Computed values

| crystal | space group | system | method | result |
|---|---|---|---|---|
| Ca4TiSiO8 | Cmmm, #65 | - | HSE06 | theoretical density 3.787 g/cc; average nearest-neighbor distance ⟨dNN⟩ 1.961 Å; unit-cell parameter a 5.194 Å; length of lattice vector b 11.85 Å; lattice constant c 5.190 Å; mean distance d_avg of the 6 nearest atoms from the Ti site 1.925 Å |
| ZrNb2SiC4 | P3m1, #156 | - | MACE-MPA-0 (machine-learned potential) | formation energy from the elements 0.0 eV atom⁻¹ |
| lead bismuth iodide Pb2BiI | R-3m, #166 | - | MACE-MPA-0 (machine-learned potential) | elastic constant C44 14.66 GPa; polycrystalline Poisson's ratio ν (Hill average) 0.337; polycrystalline longitudinal elastic wave velocity vl 2.310 km/s; transverse sound velocity vt of the polycrystalline aggregate 1.145 km/s; θD from the mean sound velocity 112.7 K |
| hafnium ruthenium silicide HfRuSi | P-62m, #189 | - | N12-SX | DOS near EF (about ±0.2 eV) 0.291 states/eV per atom |
| Ca-Ir-Ga compound CaIrGa6 | P4/mmm, #123 | - | MS-PBEl | cell volume per atom 19 Å³ per atom |
| InB6N4As3 | Imm2, #44 | -1.6% biaxial strain in the (010) plane | MS1 | DOS near EF (about ±0.4 eV) 0.054 states/eV per atom |
| lead iodide PbI2 | - | nanosheet | HSE06@PBE | ionization potential 6.9 eV |
| CaMgIn2Al | I-4m2 | - | HSE06 | DOS near EF (about ±0.2 eV) 0.192 states/eV per atom |